Computed values

Compound  Space group  Case  Functional  WF [eV]
(10-10) hexagonal intermetallic MoRu3 surface  P-6m2, no. 187  terminated by 2 Ru over MoRu  DFT (r2SCAN)  4.67
(10-10) hexagonal calcium silver arsenide CaAgAs surface  P-62m, no. 189  terminated by CaAgAs over Ag  DFT (r2SCAN)  3.10
BaPd2Sb2  P4/nmm  (101) surface, ending in half a plane of Ba over PdSb  DFT (r2SCAN)  2.93
(0001) rhombohedral silver nickel chromium selenide Ag2NiCr3Se8 surface  R-3m, no. 166  terminated by Ni over Ag  DFT (r2SCAN)  4.59
(100) tetragonal intermetallic Sc5NiZn4 surface  P4/mmm, no. 123  terminated by NiZn4 over 5 Sc  DFT (r2SCAN)  4.27
BaPd3Sn2  P6mm  (11-21) surface, ending in Pd2Sn2 over Ba  DFT (r2SCAN)  3.68
HfRhCuSn  F-43m  (111) surface, ending in Sn over Rh  DFT (r2SCAN)  4.54
C15 NbCo2  Fd-3m  (100) surface, ending in Nb over 2 Co  DFT (r2SCAN)  3.79
(010) orthorhombic gallium germanide Ga8Ge surface  Fmmm, no. 69  terminated by 3 Ga over Ga2Ge  DFT (r2SCAN)  4.04
tolovkite (IrSbS)  -  (111)-oriented surface, terminated by 3 S over Sb  DFT (r2SCAN)  5.43
(001) orthorhombic vanadium iron boride VFe2B4 surface  Immm, no. 71  terminated by Fe over B  DFT (r2SCAN)  4.24
(010) orthorhombic magnesium tantalum sulfide MgTa2S4 surface  Imm2, no. 44  terminated by half a plane of Mg over 2 S  DFT (r2SCAN)  4.26
(111) cubic intermetallic Pd2MnSn surface  Fm-3m, no. 225  terminated by half a plane of Mn over Pd  DFT (r2SCAN)  3.84
(021) 6H-perovskite Ir2LaBa3O9 surface  -  terminated by Ba over BaO6  DFT (r2SCAN)  3.92
(100) cubic manganese gold nitride Mn3AuN surface  Pm-3m, no. 221  terminated by Mn2N over MnAu  DFT (r2SCAN)  3.72
(001) monoclinic intermetallic Ca2Pd2Ga surface  C2/c, no. 15  terminated by Ga over Ca  DFT (r2SCAN)  3.42
Ca6Ag3Ge5  Cm  (001) surface, ending in Ca over Ag and Ag  DFT (r2SCAN)  3.26
Mn2RuSn  I-4m2  (001) surface, ending in MnRu over MnSn  DFT (r2SCAN)  4.28
(100) monoclinic ruthenium silicide Ru2Si surface  C2/m, no. 12  terminated by Ru over Si  DFT (r2SCAN)  4.09
(110) cubic protactinium nitride PaN surface  Fm-3m, no. 225  terminated by PaN over PaN  DFT (r2SCAN)  2.64
(001) orthorhombic intermetallic Y2IrPtIn4 surface  Amm2, no. 38  terminated by Y over 2 In and Pt  DFT (r2SCAN)  3.33
(111) cubic intermetallic Ti3W surface  Fm-3m, no. 225  terminated by half a plane of Ti over Ti and W  DFT (r2SCAN)  3.65
(10-11) hexagonal intermetallic BaHgSn surface  P63/mmc, no. 194  terminated by Hg over Sn  DFT (r2SCAN)  3.80
(111) cubic intermetallic Pd2TiIn surface  Fm-3m, no. 225  terminated by Pd over In  DFT (r2SCAN)  3.97
(011) monoclinic Cu3NbP4O16 surface  Pm, no. 6  terminated by O over O and P  DFT (r2SCAN)  6.94
half-Heusler TiRhSb  F-43m  (111) surface, ending in Ti over Rh  DFT (r2SCAN)  3.64
(201) tetragonal intermetallic Zr2Ni2Sn surface  P4/mbm, no. 127  terminated by Ni over Zr  DFT (r2SCAN)  3.92
(10-10) hexagonal intermetallic YSc6Zr surface  P-6m2, no. 187  terminated by 2 Sc over ScZr  DFT (r2SCAN)  3.46
CoP3  Im-3  (110) surface, ending in P over 2 P  DFT (r2SCAN)  5.14
La2PtCu  Pmc21  (010) surface, ending in LaCu over LaPt  DFT (r2SCAN)  2.57
(011) orthorhombic intermetallic HfFe6Ga6 surface  Immm, no. 71  terminated by 2 Ga over Fe  DFT (r2SCAN)  4.59
Ba3IrO7  P4/mbm  (001) surface, ending in Ba2O over 2 O  DFT (r2SCAN)  2.41